DFT results

formula & space group & theory & total magnetic moment per atom [μ_B/atom] \\
\hline
cubic Tl$_3$As & Pm$\bar{3}$m, No. 221 & r²SCAN & 0.00 \\
Si & P21/m & r²SCAN & 0.00 \\
LiLuO2 & R-3m & HSE06 & 0.00 \\
tetragonal NbHf$_2$Te$_2$ & I4/mmm, No. 139 & r2SCAN+D4 & 0.00 \\